Computed values

r²SCAN predicts that the dilute limit of Ba doping in L12 GeNi3 (remark: it replaces Ge; with a chemical potential of -0.98 eV for the replaced atom) has a heat of solution from its element of 4.14 eV. r2SCAN with HSE06 band edges predicts that Sb on the Mg site (Sb(Mg)) in hexagonal perovskite Ba3MgO9Sb2 (Δμ at the growth limit of lowest defect ΔHf) (remark: further charges may be stable) has a formation energy with Fermi level in mid gap of 0.23 eV. HSE predicts that a N–Ti defect pair (N(O)–Ti(Hf)) in hafnon (hafnium(IV) silicate) has a transition level above valence band (+3/+2) of 1.18 eV, a transition level below conduction band (+3/+2) of 6.06 eV, a transition level above valence band (+2/+1) of 1.32 eV, a transition level below conduction band (+2/+1) of 5.92 eV, a transition level above valence band (+1/0) of 1.84 eV and a transition level below conduction band (+1/0) of 5.40 eV. r²SCAN predicts that the (10-11) facet of KAsF6 (potassium hexafluoroarsenate(V)) (R-3, rhombohedral) (terminated by a half-occupied layer of K over F) has a surface energy of 0.25 J/m². r²SCAN gives a neutral S vacancy in ZnS (P3m1) (site 1a at 0 0 0.45, S-rich) a unrelaxed formation energy of 4.60 eV and a change of net moment of 0.0 μB. r²SCAN predicts that the (001) facet of Ba12O19V4 (C2/m, monoclinic) (terminated by 2 O over 2 O and Ba2V2O2) has a work function of 2.68 eV. HSE predicts that Ca3Cl8Hg (R-3m, rhombohedral) has a calculated layer band gap of 4.10 eV. r²SCAN gives a F–vacancy defect pair (F(O)–V(Si)) in zircon (ZrSiO4) (remark: F_O–v_Si can rearrange into a lower defect) a transition level above valence band (0/-3) of 1.77 eV.